{"formula": "wurtzite AlN", "sg": "P63mc, No. 186", "case": "Li-Mg pair (Li_Al–Mg_Al), charge -1, spin 1, about Cs symmetry, nucleus: N with 2 Al at 1.85 Å, 1 Mg at 2.02 Å and 1 Li at 2.15 Å, with the most spin", "xc": "DFT-HSE06", "principal ¹⁴N hyperfine value (smallest in size) [MHz]": -7.25, "principal ¹⁴N hyperfine value (middle in size) [MHz]": -8.57, "principal ¹⁴N hyperfine value (largest in size) [MHz]": 44.1, "core-polarization part of the isotropic ¹⁴N hyperfine coupling [MHz]": -17.6}
{"formula": "wurtzite GaN", "sg": "P63mc, No. 186", "case": "Sc-N pair (Sc_Ga–N_i), charge +1, spin 1, about Cs symmetry, nucleus: N with 4 Ga at 1.90 to 1.96 Å, 2.82 Å from the atom with the most spin, mean of 2 alike", "xc": "DFT-HSE06", "principal ¹⁴N hyperfine value (smallest in size) [MHz]": 2.63, "principal ¹⁴N hyperfine value (middle in size) [MHz]": 2.66, "principal ¹⁴N hyperfine value (largest in size) [MHz]": 5.29, "core-polarization part of the isotropic ¹⁴N hyperfine coupling [MHz]": -0.72}
{"formula": "cubic BN", "case": "C-H pair (C_B–H_i), charge +1, spin 1/2, about C3v symmetry, nucleus: N with 1 C at 1.44 Å and 3 B at 1.57 to 1.62 Å, 1.44 Å from the atom with the most spin, mean of 3 alike", "xc": "DFT-HSE06", "principal ¹⁴N hyperfine value (smallest in size) [MHz]": 1.61, "principal ¹⁴N hyperfine value (middle in size) [MHz]": -5.22, "principal ¹⁴N hyperfine value (largest in size) [MHz]": -5.91, "core-polarization part of the isotropic ¹⁴N hyperfine coupling [MHz]": -0.93}
{"formula": "beta-Si3N4", "case": "Ag on the Si site (Ag_Si), charge -2, spin 1/2, about Cs symmetry, nucleus: N with 3 Si at 1.72 to 1.75 Å, 4.58 Å from the atom with the most spin", "xc": "DFT-HSE06", "principal ¹⁴N hyperfine value (smallest in size) [MHz]": 4.10, "principal ¹⁴N hyperfine value (middle in size) [MHz]": 4.19, "principal ¹⁴N hyperfine value (largest in size) [MHz]": 8.90, "core-polarization part of the isotropic ¹⁴N hyperfine coupling [MHz]": -1.43}